Within r2SCAN meta-GGA, Ba2Pt3Ge5 [Ibam] is found to have a N(E_F) including spin-orbit coupling of 0.36 per eV per atom.
Hf2Rh3Al9 [C2/c] was studied in r2SCAN meta-GGA, where its N(E_F) including spin-orbit coupling equals 0.11 per eV per atom and its SOC-corrected cohesive energy equals 5.09 eV/atom.
SnRhSc2 [P4/mmm, no. 123] was studied in r2SCAN meta-GGA, where its N(E_F) including spin-orbit coupling equals 0.51 per eV per atom.
SnInMg2La [Cmcm, no. 63] was studied in r2SCAN meta-GGA, where its N(E_F) including spin-orbit coupling equals 0.34 per eV per atom.
Within r2SCAN meta-GGA, Sn4In7Ba3 [C2/m, no. 12] is found to have a N(E_F) including spin-orbit coupling of 0.37 per eV per atom.
Sc3IrSi3 [Pnma] was studied in r2SCAN meta-GGA, where its N(E_F) including spin-orbit coupling equals 0.49 per eV per atom and its SOC-corrected cohesive energy equals 5.66 eV/atom.
Within r2SCAN meta-GGA, InAg2TeSe4 [I-4m2, no. 119] is found to have a N(E_F) including spin-orbit coupling of 0.28 per eV per atom.
Within r2SCAN meta-GGA, Ta2HfB4 [Immm, no. 71] is found to have a N(E_F) including spin-orbit coupling of 0.12 per eV per atom and a SOC-corrected cohesive energy of 7.50 eV/atom.